* In6AlSb7 in R3m, No. 160: PET-OMAD-S (machine-learned potential) lowest ω_opt(Γ) (< 0 if imaginary) 21.03 1/cm